Computed values

Compound	Space group	Functional	Result
orthorhombic Rh3B	Cmcm, no. 63	r2SCAN meta-GGA	volume 12 Å³/atom
monoclinic CuI2Cl	Cm, no. 8	HSE06 hybrid DFT	calculated least direct gap 1.55 eV